Computed values

* vertical MoSSe/ZrSe2 heterostructure of monolayers: r²SCAN+rVV10 binding energy 15.8 meV/Å², spacing 3.45 Å, interface dipole -0.0918 eV
* P63mc BeO(10-10) on Pnma YAlO3(110): r²SCAN+rVV10 with HSE06 band edges valence offset (film less substrate) 0.771 eV, conduction offset (film less substrate) 3.01 eV
* Al on Si(110): r2SCAN interface energy 1.05 J/m²
* Fm-3m Al(111) on I41/amd TbPO4(110): r²SCAN+rVV10 with HSE06 band edges (remark: this method failed a lab check: a barrier's change between two metals on one substrate; 4f levels left out) electron barrier 2.38 eV, hole barrier 5.53 eV